When zinc-blende InSb (F-43m) is calculated with r2SCAN meta-GGA, the bulk elastic modulus is 43 GPa. In experiments on it, the bulk modulus is 47.4 GPa (zincblende).
We ran r2SCAN meta-GGA on La2Bi4O9 (C2) and found that its bulk elastic modulus is 78 GPa.
When 2H-LiNbS2 (P63/mmc) is calculated with r2SCAN+rVV10, the bulk elastic modulus is 90 GPa.
When hexagonal Ba3 O9 Y4 (P6<sub>3</sub>22, hexagonal) is calculated with r2SCAN meta-GGA, the bulk elastic modulus is 109 GPa.
When trigonal Hf1 Sc2 Se6 (P-31m, trigonal) is calculated with r2SCAN+rVV10, the bulk elastic modulus is 36 GPa.
When hexagonal Nd2 Pd1 Si3 (P6/mmm, hexagonal) is calculated with r2SCAN meta-GGA, the bulk elastic modulus is 103 GPa.
We ran r2SCAN meta-GGA on cubic Ag1 Cl6 Cs1 Ge2 (Pa-3, cubic) and found that its bulk elastic modulus is 10 GPa.
When trigonal Ga1 Se1 Si2 (P-3m1, trigonal) is calculated with r2SCAN+rVV10, the bulk elastic modulus is 46 GPa.